According to rev-vdW-DF2//r2SCAN+rVV10, the etch step (*O)3Si(OH) + HF(g) + H2O(g) → (*O)2SiF(OH) + *OH + H2O(g) (HF breaking the Si-O back bond, with H2O as the proton's relay) on α-quartz SiO2(10-10) with 7.6 vicinal silanols per nm² (1.31 nm² cell) (remark: not checked against measurements; a better way to the gas may need less) has a desorption energy E$_{des}$ of the volatile product of 0.45 eV.